First-principles data

- Ba2(SO4)2·H2O (P31): DFT-r2SCAN magnetic moment 0.00 μB per atom
- Na2Li4LaSb2As (R3m): r2SCAN+rVV10 magnetic moment 0.00 μB per atom
- NaLaSiO4 (Pnma): DFT-HSE06 magnetic moment 0.00 μB per atom
- NbO(AsO4) (Pnma): DFT-r2SCAN magnetic moment 0.00 μB per atom
- Ti3Os2Cd2 (I4/mmm): DFT-r2SCAN (remark: the magnetic order is undecided) magnetic moment 0.00 μB per atom
- MnNi2CdSn (P3m1): DFT-r2SCAN (remark: the magnetic order is undecided) magnetic moment 0.00 μB per atom
- Nd3Cu2Ti(PO4)(SO4)3(TeO3)4 (P1): r2SCAN+U (remark: 4f moments left out) magnetic moment 0.00 μB per atom
- CaZrP2 (R-3m): DFT-r2SCAN magnetic moment 0.00 μB per atom
- CaCu3Al4O12 (Im-3): DFT-r2SCAN magnetic moment 0.05 μB per atom
- AgPdTe4 (P-3m1): rev-vdW-DF2 magnetic moment 0.00 μB per atom
- MgIr2S4 (Fd-3m): r2SCAN+rVV10 magnetic moment 0.00 μB per atom
- In3TaTe4 (I-43m): DFT-r2SCAN magnetic moment 0.00 μB per atom
- V3B8 (P6/mmm): DFT-PBEsol magnetic moment 0.00 μB per atom
- CuVO4 (C2/c): r2SCANh magnetic moment 0.00 μB per atom
- KPrPd6O8 (Pm-3): DFT-r2SCAN (remark: 4f moments left out) magnetic moment 0.00 μB per atom
- TlInS2 (R-3m): DFT-r2SCAN magnetic moment 0.00 μB per atom
- Mg2ZnS3 (Cc): r2SCAN+rVV10 magnetic moment 0.00 μB per atom
- Sr2NF (R-3m): r2SCAN+rVV10 magnetic moment 0.00 μB per atom
- layered LiCrO2: DFT-r2SCAN magnetic moment 0.00 μB per atom
- CaSiN2 (P2_12_12_1): DFT-r2SCAN magnetic moment 0.00 μB per atom
- SrAg2GeS4 (I-42m): HSE06+D3 magnetic moment 0.00 μB per atom
- CaMnFeO4 (Pnma): r2SCAN+U magnetic moment 0.14 μB per atom
- CrTaO4 (Pbcn): DFT-r2SCAN magnetic moment 0.00 μB per atom
- Nb2Be17 (P6_3/mmc): DFT-r2SCAN magnetic moment 0.00 μB per atom